According to r2SCAN, CuBi [No. 51] (crystal structure from r2SCAN, cell edges b, a, c in order of increasing length) (remark: without dispersion, so weakly bound layers or chains may lie too far apart) has an average Fermi velocity of 9.21 ×10⁵ m/s.
According to r2SCAN, 1T-tantalum carbosulfide [No. 164] (r²SCAN geometry) (remark: without dispersion, so weakly bound layers or chains may lie too far apart) has an average Fermi velocity of 6.66 ×10⁵ m/s.
At the HSE06 level, MgIn3 [Pm-3m] (r2SCAN structure) shows an average Fermi velocity of 16.2 ×10⁵ m/s.
According to LAK, Y3Cu4Ge4 [Immm] (r2SCAN structure, axes a < b < c) has an average Fermi velocity of 6.45 ×10⁵ m/s.
According to r2SCAN + SOC, KNi2In9 [No. 191] (r²SCAN geometry) has an average Fermi velocity of 7.21 ×10⁵ m/s.
According to PBEsol, LuCoGe2 [Cmcm] (r2SCAN structure, axes a < c < b) has an average Fermi velocity of 5.98 ×10⁵ m/s.
At the r2SCAN level, molybdenum tetraphosphide [No. 15] (crystal structure from r2SCAN, cell edges a, c, b in order of increasing length) (remark: its Fermi surface is small, so slight doping could change this greatly) shows an average Fermi velocity of 3.37 ×10⁵ m/s.
According to LAK, MoAs2 [C2/m] (r2SCAN structure, axes b < c < a) has an average Fermi velocity of 4.33 ×10⁵ m/s.
At the PBEsol level, Li2Ca2Ta3O10 [No. 139] (r²SCAN geometry) shows an average Fermi velocity of 5.33 ×10⁵ m/s.
According to r2SCAN, YNi2Ge2 [I4/mmm] (r2SCAN structure) has an average Fermi velocity of 5.48 ×10⁵ m/s.
At the HSE06 level, B2 LuZn [No. 221] (r²SCAN geometry) shows an average Fermi velocity of 7.18 ×10⁵ m/s.
According to HSE06, hafnium indium carbide MAX phase [No. 194] (r²SCAN geometry) has an average Fermi velocity of 8.35 ×10⁵ m/s.